First-principles data

Mo2N (P63/mmc) was studied in DFT-PBEsol, where its energy of formation equals -0.4 eV/atom. Experiment gives Mo2N (phase not stated) a formation enthalpy of -19.5 kcal/mol, or -0.282 eV/atom (298.15 K, combustion calorimetry).

SbP (R3m) was studied in DFT-r2SCAN, where its net moment equals 0.0 μB/atom.

Within r2SCAN, averaged at 300 K, SrGa2O4 (P21) is found to have a mean hole mass of 6.25 mₑ.

Within PBEsol with the coupling to phonons, NaPd3H2 (Cmmm) is found to have a Sommerfeld coefficient γ of 5.66 mJ/(mol K²).

Within r2SCAN, without spin-orbit coupling, ZrCl4 (P2/c) is found to have a mean electron mass of 4.59 m_e.

LiSrTl (P63/mmc) (wavelength: 300, thickness: 10) was studied in PBEsol, for the best-conducting or the mean polarisation, where its energy of the lowest plasmon for the best-conducting or the mean polarisation equals 4.61 eV.

Hg2Sb2HBr (R3m) was studied in r2SCAN+rVV10, where its calculated band gap equals 0.1 eV.

Y3Co4Ga7 (Immm) was studied in DFT-r2SCAN, where its largest atomic moment equals 0.93 μB, its magnetisation equals 0.00 T, its size of the spin polarisation at Fermi level equals 0.0 % and its lead of parallel spins over the best other order equals -22 meV per magnetic atom.